Computed values

[HSE06 on r2SCAN+rVV10 geometries] Pca2₁ Hf0.5Zr0.5O2 with 3.12% Mg on cation sites, compensated by vacancies on 1.56% of O sites, (001) film biaxially strained by 0%, one Zr16Hf15MgO63 SQS, P reversal in 32 f.u., lowest path found, path unconstrained (remark: not checked against measurements; the path passes a structure below both polar states): energy barrier for polarization reversal = 34.4 meV per formula unit